DFT results

1. tetragonal (P42/nmc) phase of Hf0.5Zr0.5O2 doped with Ga on 6.25% of cation sites, with 1.56% of the O sites vacant for charge compensation, stress-free, one quasi-random Hf15Zr15Ga2O63 cell: r2SCAN+rVV10 Ga effective coordination number 4.0, mean bond length of gallium atoms 1.891 Å, Hf effective coordination number 6.4, mean bond length of hafnium atoms 2.126 Å, Zr effective coordination number 6.6, mean bond length of zirconium atoms 2.149 Å
2. rocksalt-structured GaN with 25% of its cation sites taken by Ca and 12.5% by Ta, stress-free, one quasi-random Ga30Ca12Ta6N48 cell: r2SCAN+rVV10 Ga effective coordination number 4.2, mean bond length of gallium atoms 2.029 Å, Ta effective coordination number 5.1, mean bond length of tantalum atoms 2.065 Å, Ca effective coordination number 5.5, mean bond length of calcium atoms 2.419 Å
3. TiO2 rutile with mixed substitutional and interstitial Ga doping (3 Ti-site Ga and 1 Ga_i per 12 f.u.), lowest arrangement found, stress-free, space group P1: r2SCAN+rVV10 (remark: not checked against measurements; the rutile cell can't hold a distortion that may lower it) effective coordination number (ECoN) of Ga 5.8, greatest distance of any O atom from its ideal site 0.22 Å
4. zinc blende GaN with Sc on 29.2% of the cation sites, stress-free, one quasi-random Ga34Sc14N48 cell: r2SCAN+rVV10 Ga effective coordination number 4.0, mean bond length of gallium atoms 1.960 Å, Sc effective coordination number 4.0, mean bond length of scandium atoms 2.070 Å, N effective coordination number 3.9, mean bond length of nitrogen atoms 1.986 Å